Computed values

We ran r2SCAN on Ni2IrZn4 [I4/mmm] and found that its imaginary part of the dielectric constant due to interband transitions at 0.5 eV is 24, its imaginary part of the dielectric constant due to interband transitions at 0.75 eV is 22, its imaginary part of the dielectric constant due to interband transitions at 1 eV is 35, its imaginary part of the dielectric constant due to interband transitions at 1.25 eV is 24, its imaginary part of the dielectric constant due to interband transitions at 1.5 eV is 18 and its imaginary part of the dielectric constant due to interband transitions at 2 eV is 21.
We ran r2SCAN on Se1 Zn1 [Fm-3m] and found that its imaginary part of the dielectric constant due to interband transitions at 3 eV is 7.9 and its imaginary part of the dielectric constant due to interband transitions at 5 eV is 10.
When Ir2 Nb3 V3 [Pmm2] is calculated with r2SCAN, the imaginary part of the dielectric constant due to interband transitions at 3 eV is 18 and the imaginary part of the dielectric constant due to interband transitions at 5 eV is 13.
We ran r2SCAN on Y2Ni4InSn3 [P-4m2] and found that its imaginary part of the dielectric constant due to interband transitions at 3 eV is 10 and its imaginary part of the dielectric constant due to interband transitions at 5 eV is 8.6.
When La2 Si2 Sn1 [P4/mbm] is calculated with r2SCAN, the imaginary part of the dielectric constant due to interband transitions at 0.5 eV is 46, the imaginary part of the dielectric constant due to interband transitions at 0.75 eV is 34, the imaginary part of the dielectric constant due to interband transitions at 1 eV is 39, the imaginary part of the dielectric constant due to interband transitions at 1.25 eV is 35, the imaginary part of the dielectric constant due to interband transitions at 1.5 eV is 33 and the imaginary part of the dielectric constant due to interband transitions at 2 eV is 21.
We ran r2SCAN on La6 Pt1 Rh2 Ru1 [R3] and found that its imaginary part of the dielectric constant due to interband transitions at 0.5 eV is 47, its imaginary part of the dielectric constant due to interband transitions at 0.75 eV is 32, its imaginary part of the dielectric constant due to interband transitions at 1 eV is 31, its imaginary part of the dielectric constant due to interband transitions at 1.25 eV is 28, its imaginary part of the dielectric constant due to interband transitions at 1.5 eV is 24 and its imaginary part of the dielectric constant due to interband transitions at 2 eV is 18.
We ran r2SCAN on Sb1 Ti2 [Pnma] and found that its imaginary part of the dielectric constant due to interband transitions at 3 eV is 11 and its imaginary part of the dielectric constant due to interband transitions at 5 eV is 9.4.
We ran r2SCAN on Al2 Au1 Ir2 Ni1 Ti2 [P-4m2] and found that its imaginary part of the dielectric constant due to interband transitions at 0.5 eV is 37, its imaginary part of the dielectric constant due to interband transitions at 0.75 eV is 29, its imaginary part of the dielectric constant due to interband transitions at 1 eV is 31, its imaginary part of the dielectric constant due to interband transitions at 1.25 eV is 32, its imaginary part of the dielectric constant due to interband transitions at 1.5 eV is 33 and its imaginary part of the dielectric constant due to interband transitions at 2 eV is 24.
We ran r2SCAN on Ir3 La2 Rh1 [R-3m] and found that its imaginary part of the dielectric constant due to interband transitions at 3 eV is 15 and its imaginary part of the dielectric constant due to interband transitions at 5 eV is 10.
When C2 La4 Se1 [R-3m] is calculated with r²SCAN+rVV10, the imaginary part of the dielectric constant due to interband transitions at 3 eV is 7.6 and the imaginary part of the dielectric constant due to interband transitions at 5 eV is 6.8.
When Y3CuAu2Cd2In [Amm2] is calculated with r2SCAN, the imaginary part of the dielectric constant due to interband transitions at 0.5 eV is 42, the imaginary part of the dielectric constant due to interband transitions at 0.75 eV is 35, the imaginary part of the dielectric constant due to interband transitions at 1 eV is 31, the imaginary part of the dielectric constant due to interband transitions at 1.25 eV is 27, the imaginary part of the dielectric constant due to interband transitions at 1.5 eV is 23 and the imaginary part of the dielectric constant due to interband transitions at 2 eV is 18.
We ran r2SCAN on NiIr2 [Immm] and found that its imaginary part of the dielectric constant due to interband transitions at 0.5 eV is 165, its imaginary part of the dielectric constant due to interband transitions at 0.75 eV is 120, its imaginary part of the dielectric constant due to interband transitions at 1 eV is 94, its imaginary part of the dielectric constant due to interband transitions at 1.25 eV is 67, its imaginary part of the dielectric constant due to interband transitions at 1.5 eV is 54 and its imaginary part of the dielectric constant due to interband transitions at 2 eV is 39.
When Ni2Cu3Zn2 [P-1] is calculated with r2SCAN, the imaginary part of the dielectric constant due to interband transitions at 3 eV is 9.7 and the imaginary part of the dielectric constant due to interband transitions at 5 eV is 7.7.
When Al1 Au1 N2 Zr4 [P-6m2] is calculated with r2SCAN, the imaginary part of the dielectric constant due to interband transitions at 3 eV is 13 and the imaginary part of the dielectric constant due to interband transitions at 5 eV is 7.2.
When C4 Ta4 Y1 [I4/m] is calculated with r2SCAN, the imaginary part of the dielectric constant due to interband transitions at 3 eV is 11 and the imaginary part of the dielectric constant due to interband transitions at 5 eV is 9.4.
We ran r2SCAN on La7Bi [Fm-3m] and found that its imaginary part of the dielectric constant due to interband transitions at 0.5 eV is 171, its imaginary part of the dielectric constant due to interband transitions at 0.75 eV is 102, its imaginary part of the dielectric constant due to interband transitions at 1 eV is 60, its imaginary part of the dielectric constant due to interband transitions at 1.25 eV is 33, its imaginary part of the dielectric constant due to interband transitions at 1.5 eV is 25 and its imaginary part of the dielectric constant due to interband transitions at 2 eV is 18.